## CoPSe (cobalt phosphoselenide) (space group Pbca, orthorhombic), (001)-oriented surface, 11.1 Å thin film
HLE16 results
ionization energy: 6.22 eV

## (10-10)-oriented Be3ZnCd2Se3Te3 surface (space group P31m, trigonal), 18.3 Å thin film
HSE06 results
calculated direct band gap: 2.532 eV

## HfGe2 (hafnium digermanide) (space group C2/c, monoclinic), Sb_Ge (8-fold site), substitution level 1/20
r2SCAN results
substitution energy E_sub: 0.75 eV

## HfZrGe2O8 (space group Pm, monoclinic), neutral Ge_Hf, relative to the pure elements, supercell of 48 atoms
PET-OMat-S (machine-learned potential) results
ΔEf: 6.04 eV

## (100)-oriented Na2BaSiSe4 surface (space group I-42m, tetragonal), 3.7 Å thin film
HSE06 results
calculated energy band gap: 2.68 eV

## YCuS2 (space group P212121), (001) surface, 6.2 Å film
LDA results
remark: doubtful: it includes the strain energy of another functional's geometry
surface energy per unit area: 0.78 J/m2

## Cu3AuAg2Zn8 (space group Pm)
PET-OMat-S (machine-learned potential) results
volume: 15.5 Å3/atom

## In2GaP2As (space group Cm, monoclinic), neutral V_In (site 1 of 4), 36-atom simulation cell
r2SCAN results
remark: doubtful: the moment doesn't fit the electron count, so bands are partly filled on this k-mesh
total magnetization of the cell: 2.497 Bohr magnetons
maximum site-projected spin moment: 0.435 Bohr magnetons

## w-boron nitride, Se_B, substitution level 1/24
r2SCAN-L results
total magnetization of the cell: 1 Bohr magnetons
maximum site-projected spin moment: 0.333 Bohr magnetons

## LaIrCoP2 (space group I-4m2, tetragonal)
PBEsol results
bulk modulus B0: 134 GPa

## CaNi4B (space group P6/mmm), Ga substituting for B, 1 in 6
PET-OMAD-S (machine-learned potential) results
substitution energy E_sub: 1.25 eV

## TaCoRu (space group Imma, orthorhombic)
PET-OMat-S (machine-learned potential) results
formation energy per atom: -0.15 eV per atom